Simulation summary

Q: What does harmonic transition-state theory on RPBE//rev-vdW-DF2 give for *CH$_{3}$OH → *CH$_{3}$O + *H on Mo(110) predosed with fluorine to 10.7 atoms nm⁻² (1.12 nm² cell) (remark: the layer rearranges into a lower form than its reference; the layer has a lower arrangement that the search missed; the barrier may be too high, as the path starts above the reactants' lowest state; counts from the reactant's rearranged layer; the top may be too high, as its layer is in a higher form than the reactant's)?
A: The log10 of the forward rate constant in s⁻¹ (200 °C) is 5.5, the log10 of the forward rate constant in s⁻¹ (300 °C) is 6.8 and the log10 of the forward rate constant in s⁻¹ (400 °C) is 7.8.